Simulation summary

compound, case, functional, remark, result
Si vacancy near the interface of pseudomorphic Si0.5Ge0.5 on Si(001), "4.8 Å on the Si side of interface 1, site bonded to 4 Si atoms", TASK, one site in one model; one charge is only metastable; a nearby site is lower; a lower state of another sort isn't counted; the same calculation in HSE06 missed its lab check, "Et − Ev (+2/+1), Si0.5Ge0.5 -0.50 eV"
a Si dangling bond (backed by two Si and one Ge) with N in place of the Si near the interface of HfO2/SiO2 on Si0.5Ge0.5(001) strained to Si, "0.6 Å into the Si0.5Ge0.5 from interface 1, the upper (001) face of Si0.5Ge0.5 against SiO2", HSE06, one site in one model; this method missed its lab check, "Et − Ev (0/-1), Si0.5Ge0.5 0.71 eV"
Si vacancy near the SiO2/Si0.5Ge0.5(001) interface (Si0.5Ge0.5 strained to Si), "7.9 Å deep in Si0.5Ge0.5 from interface 1, site coordinated by 2 Ge and 2 Si", TASK, one site in one model; one charge is only metastable; the defect moves or rebonds away from this site; the same calculation in HSE06 missed its lab check, "Et − Ev (-2/-3), Si0.5Ge0.5 0.97 eV"